Computed values

At the r²SCAN+rVV10 level, LiAgAl2Te4 [Pm] shows a magnetic moment per atom of 0.00 Bohr magnetons per atom.
According to r2SCAN, orthorhombic ZnRu2O5 [Imm2, no. 44] has a magnetic moment per atom of 0.00 Bohr magnetons per atom.
According to r²SCAN+U, triclinic Co2MnSiO6 [P-1, no. 2] (remark: the magnetic order is undecided) has a magnetic moment per atom of 0.30 Bohr magnetons per atom.
According to r2SCAN, monoclinic CeTiGe2 [P21/m, no. 11] (remark: the magnetic order is undecided) has a magnetic moment per atom of 0.00 Bohr magnetons per atom.
According to r2SCAN, hexagonal Ba4TiIr2O12 [P63mc, no. 186] (remark: the magnetic order is undecided) has a magnetic moment per atom of 0.00 Bohr magnetons per atom.
According to r²SCAN+U, CoNbF6 [P21/c] has a magnetic moment per atom of 0.00 Bohr magnetons per atom.
At the r2SCAN level, Nb5Fe4Pd [C2/m] shows a magnetic moment per atom of 0.00 Bohr magnetons per atom.
According to r²SCAN+rVV10, rhombohedral BiRh3S6 [R-3, no. 148] has a magnetic moment per atom of 0.00 Bohr magnetons per atom.
According to r2SCAN, trigonal BCN [P-3m1, no. 164] has a magnetic moment per atom of 0.00 Bohr magnetons per atom.
At the r²SCAN+rVV10 level, HfNb2O7 [I4mm] shows a magnetic moment per atom of 0.00 Bohr magnetons per atom.
According to r2SCAN, hexagonal FeRu4Si [P-6m2, no. 187] has a magnetic moment per atom of 0.00 Bohr magnetons per atom.
According to r²SCAN+U, hexagonal FeInO3 [P63mc, no. 186] has a magnetic moment per atom of 0.00 Bohr magnetons per atom.
According to r2SCAN, hexagonal ZrOs3B2 [P6/mmm, no. 191] has a magnetic moment per atom of 0.00 Bohr magnetons per atom.
At the r²SCAN+rVV10 level, Mo2S5 [C2/c] shows a magnetic moment per atom of 0.00 Bohr magnetons per atom.
At the HSE06 level, monoclinic BaS3O9 [C2, no. 5] shows a magnetic moment per atom of 0.00 Bohr magnetons per atom.
According to r2SCAN, GeTaO4 [Pnna] has a magnetic moment per atom of 0.00 Bohr magnetons per atom.
At the r2SCAN level, orthorhombic NaAgF4 [Pnna, no. 52] shows a magnetic moment per atom of 0.00 Bohr magnetons per atom.
At the r2SCAN level, orthorhombic Ra2MoO4 [Pnma, no. 62] shows a magnetic moment per atom of 0.00 Bohr magnetons per atom.
According to r2SCAN, orthorhombic LaCu2Au4 [P212121, no. 19] has a magnetic moment per atom of 0.00 Bohr magnetons per atom.
According to r2SCAN, Nd2Zr3N3 [P21/m] (remark: 4f moments left out) has a magnetic moment per atom of 0.00 Bohr magnetons per atom.
At the r²SCAN+rVV10 level, MoMn3AlAs4 [Pm] (remark: the magnetic order is undecided) shows a magnetic moment per atom of 1.20 Bohr magnetons per atom.
At the r²SCAN+rVV10 level, Zn2GaAlSb2Se2 [P21] shows a magnetic moment per atom of 0.00 Bohr magnetons per atom.
According to r²SCAN+rVV10, hexagonal P4S10 (phosphorus(V) sulfide) [P63mc, no. 186] has a magnetic moment per atom of 0.00 Bohr magnetons per atom.
According to r²SCAN+rVV10, tetragonal Cu3CdSbS5 [P-4, no. 81] has a magnetic moment per atom of 0.00 Bohr magnetons per atom.
According to r2SCAN, orthorhombic ScTi2CN2 [Immm, no. 71] has a magnetic moment per atom of 0.00 Bohr magnetons per atom.
At the r2SCAN level, tetragonal Zn3Fe2Al4Te12 [I-42m, no. 121] shows a magnetic moment per atom of 0.00 Bohr magnetons per atom.
According to r2SCAN, cubic ScCo2Sn [Fm-3m, no. 225] has a magnetic moment per atom of 0.00 Bohr magnetons per atom. Measurements on it find a saturation moment per atom of 0.255 μB (at 4.2 or 5 K).
At the r2SCAN level, Ca3MoO5 [P-1] (remark: the magnetic order is undecided) shows a magnetic moment per atom of 0.22 Bohr magnetons per atom.
According to r2SCAN, tetragonal CuSc2O4 [I41/amd, no. 141] (remark: the magnetic order is undecided) has a magnetic moment per atom of 0.00 Bohr magnetons per atom.
At the r2SCAN level, tetragonal NiPd [P4/nmm, no. 129] shows a magnetic moment per atom of 0.52 Bohr magnetons per atom.
According to r²SCAN+U, Ag2Fe2ZrO5 [P1] (remark: the magnetic order is undecided) has a magnetic moment per atom of 0.40 Bohr magnetons per atom.
According to r²SCAN+rVV10, monoclinic GeMoSe5 [P21, no. 4] has a magnetic moment per atom of 0.00 Bohr magnetons per atom.